Q: What does PBEsol+SOC give for Au3CuI4 (P-43m) (remark: doubtful: it includes the strain energy of another functional's geometry)?
A: The alloy formation enthalpy from the F-43m parent compounds CuI and AuI is 5.033 meV per atom.